Crystal	Space group	Theory	Calculated energy gap [eV]	measured
NaAlSn3	Pnma	HSE06+D3	0.25	-
CdAlBiTe	R3m	r2SCAN+rVV10	0.44	-
Li2MgHfNb2W3O18	P3	hybrid DFT (HSE06)	4.64	-
Na2CuAl3Se6	C2/c	hybrid DFT (HSE06)	3.05	-
TaMo8Fe	P4/m	DFT (r2SCAN)	0.00	-
ordered Ba1.5Sr0.5ScTaO6	Pn-3m	an optimally tuned hybrid with spin-orbit coupling	5.23	-
Be2B2O5	C2	DD-r2SCANH	11.06	-
Rb2Ce2S5	Cmce	hybrid DFT (HSE06)	1.46	-
Li3Nb4O7F	P63mc	hybrid DFT (HSE06)	1.84	-
TaMo	P4/nmm	DFT (r2SCAN)	0.00	-
NaTaSi2N4	P6_3/mmc	hybrid DFT (HSE06)	0.00	-
KScSiS4	C2/m	HSEsol	3.01	-
RbLaIn4I8	I-4	r2SCAN+rVV10	2.15	-
ordered CsCdIn0.5Al0.5Te3	C2	hybrid DFT (HSE06)	2.21	-
LaNiBC	P4/nmm	DFT (r2SCAN)	0.00	-
alpha-quartz SiO2	P3_221	hybrid DFT (HSE06)	7.78	band gap 8.9 eV (hexagonal, direct)
MnV5O12	Amm2	r2SCANh	0.80	-
Mg3V2O8	R-3m	DFT (r2SCAN)	3.72	Mg3V2O8 (Cmce): optical gap 3.85 eV (fundamental absorption boundary, optical absorption)
CdInGaSnP4	P222	r2SCAN+rVV10	0.69	-
In7AlO12	I41/acd	hybrid DFT (HSE06)	2.65	-
ordered K0.125Li0.875O	P-3m1	DFT (r2SCAN)	2.50	-
ZrTa2O7	I-4m2	DFT (r2SCAN)	3.09	-
Mo4S7	Pm	hybrid DFT (HSE06)	0.06	-
Ag2CdSiO4	I-4	hybrid DFT (HSE06)	1.24	-